With r2SCAN, we obtain for hexagonal Nd3NaGeS7 [P63] an average phonon frequency of the Na atoms of 227 cm⁻¹, an average phonon frequency of the Nd atoms of 105 cm⁻¹, an average phonon frequency of the Ge atoms of 214 cm⁻¹ and an average phonon frequency of the S atoms of 236 cm⁻¹.
With r2SCAN, we obtain for Na3RhCl6 [P-31c] an average phonon frequency of the Na atoms of 152 cm⁻¹, an average phonon frequency of the Rh atoms of 198 cm⁻¹ and an average phonon frequency of the Cl atoms of 178 cm⁻¹.
With r2SCAN+U, we obtain for ZnNiCoF6 [P-31c] an average phonon frequency of the Zn atoms of 192 cm⁻¹, an average phonon frequency of the Ni atoms of 223 cm⁻¹, an average phonon frequency of the Co atoms of 221 cm⁻¹ and an average phonon frequency of the F atoms of 304 cm⁻¹.
With r2SCAN, we obtain for tetragonal SnCoRh2 [I4/mmm] an average phonon frequency of the Rh atoms of 149 cm⁻¹, an average phonon frequency of the Co atoms of 173 cm⁻¹ and an average phonon frequency of the Sn atoms of 158 cm⁻¹.
With r2SCAN, we obtain for L12 MnNi3 [Pm-3m] an average phonon frequency of the Mn atoms of 224 cm⁻¹ and an average phonon frequency of the Ni atoms of 209 cm⁻¹.
With r2SCAN+rVV10, we obtain for orthorhombic La2BaSe4 [Cmcm] an average phonon frequency of the Ba atoms of 80 cm⁻¹, an average phonon frequency of the La atoms of 109 cm⁻¹ and an average phonon frequency of the Se atoms of 120 cm⁻¹.
Calculations on Sr(OH)2·H2O [Pmc21] with r2SCAN+rVV10 yield an average phonon frequency of the Sr atoms of 138 cm⁻¹, an average phonon frequency of the O atoms of 355 cm⁻¹ and an average phonon frequency of the H atoms of 1635 cm⁻¹.
With r2SCAN, we obtain for rhombohedral Ag6GeF12 [R-3] a ⟨ωph⟩ of 204 cm⁻¹, an equivalent Debye temperature for the first phonon frequency moment of 391 K, a largest frequency gap in the phonon band structure of 92 cm⁻¹, a vibrational zero-point energy of 37.9 meV atom⁻¹ and a cv at 298 K of 0.448 J/g·K.
Calculations on V4Co5As5 [I-4] with r2SCAN yield an average phonon frequency of the V atoms of 265 cm⁻¹, an average phonon frequency of the Co atoms of 254 cm⁻¹ and an average phonon frequency of the As atoms of 205 cm⁻¹.
With r2SCAN, we obtain for tetragonal WNa3O4Cl [P4/nmm] an average phonon frequency of the Na atoms of 181 cm⁻¹, an average phonon frequency of the W atoms of 191 cm⁻¹, an average phonon frequency of the O atoms of 439 cm⁻¹ and an average phonon frequency of the Cl atoms of 155 cm⁻¹.
Calculations on triclinic In2SiSeS2 [P-1] with r2SCAN+rVV10 yield an average phonon frequency of the In atoms of 54 cm⁻¹, an average phonon frequency of the Si atoms of 376 cm⁻¹, an average phonon frequency of the Se atoms of 116 cm⁻¹ and an average phonon frequency of the S atoms of 235 cm⁻¹.
Calculations on triclinic IrCuCaO5 [P1] with r2SCAN yield an average phonon frequency of the Ca atoms of 194 cm⁻¹, an average phonon frequency of the Cu atoms of 192 cm⁻¹, an average phonon frequency of the Ir atoms of 189 cm⁻¹ and an average phonon frequency of the O atoms of 428 cm⁻¹.
With r2SCAN, we obtain for CuSnF6 [P-1] an average phonon frequency of the Cu atoms of 212 cm⁻¹, an average phonon frequency of the Sn atoms of 217 cm⁻¹ and an average phonon frequency of the F atoms of 302 cm⁻¹.
With r2SCAN, we obtain for rhombohedral CuBa2O2Cl [R-3m] an average phonon frequency of the Ba atoms of 96 cm⁻¹, an average phonon frequency of the Cu atoms of 170 cm⁻¹, an average phonon frequency of the O atoms of 366 cm⁻¹ and an average phonon frequency of the Cl atoms of 126 cm⁻¹.
With r2SCAN, we obtain for trigonal Cu2BaGeS4 [P3121] an average phonon frequency of the Ba atoms of 93 cm⁻¹, an average phonon frequency of the Cu atoms of 105 cm⁻¹, an average phonon frequency of the Ge atoms of 206 cm⁻¹ and an average phonon frequency of the S atoms of 249 cm⁻¹.
With r2SCAN+U, we obtain for triclinic Co3Cs4F10 [P-1] an average phonon frequency of the Cs atoms of 66 cm⁻¹, an average phonon frequency of the Co atoms of 216 cm⁻¹ and an average phonon frequency of the F atoms of 240 cm⁻¹.